Simulation summary

tetragonal Ti2PtGa(101) slab (I4/mmm) by r²SCAN → E_surf 1.85 J/m2
rhombohedral Ga2Se3(11-23) slab (R-3m) by r2SCAN+rVV10 (remark: perhaps lowered by a distortion) → E_surf 0.23 J/m2
monoclinic Mg2CdSe3(33-1) slab (Cc) by r²SCAN → E_surf 0.48 J/m2
K3In4Bi4 (Immm), (114) surface by r2SCAN+rVV10 (remark: perhaps lowered by a distortion) → E_surf 0.34 J/m2